Simulation summary

- Mg3VO4 [P2/c], neutral Li interstitial, 32-atom cell: HSE06 calculated E_LUMO − E_HOMO 0.000 eV
- WMoSeTe3 [P3m1, no. 156], Fe_Mo (site 1 of 2), 1/6 substitution: r2SCAN+rVV10 calculated E_LUMO − E_HOMO 0.000 eV
- NiSb15Te12 [Cm, no. 8]: HSE06 calculated E_LUMO − E_HOMO 0.000 eV
- BaAgSb [P-6m2, no. 187], Bi_Sb (site 2 of 2), 1/12 substitution: PBEsol calculated E_LUMO − E_HOMO 0.000 eV
- Ge2Sb4STe7 [Cm], neutral H interstitial, 42-atom cell: LDA calculated E_LUMO − E_HOMO 0.000 eV
- GaAl6P2As5 [R3m], neutral As vacancy (site 3 of 5), 42-atom cell: r2SCAN+D3(BJ) calculated E_LUMO − E_HOMO 0.111 eV
- CuGe2P3 [Cc, no. 9], V_P⁰ (site 3 of 3), 36 atoms per supercell: r2SCAN calculated E_LUMO − E_HOMO 0.000 eV
- BeCdHg6Se8 [P-42m, no. 111], V_Hg⁰ (site 3 of 3), 32 atoms per supercell: TM calculated E_LUMO − E_HOMO 0.000 eV